We ran DFT-HSE06 on the (11-20) surface of FePd3 (space group R-3m) (4.1 Å film) (remark: doubtful: the cells may be in different spin or electronic states, so their differences needn't come from the stated change) and found that its work function is 4.3 eV.

We ran DFT-PBEsol on Nb5Se4 (001) (space group I4/m) (5.1 Å slab) and found that its work function is 3.9 eV.

We ran PET-OMAD-S (machine-learned potential) on Si substituting for C (site 3 of 3) in Cu2C3S3 (space group P-1) (1 in 12) and found that its substitutional energy is 0.7 eV.

When Ba2SrTaO6 (space group C2/m) is calculated with DFT-HSE06 (remark: doubtful: it includes the strain energy of another functional's geometry), the enthalpy of formation is -2.7 eV atom⁻¹.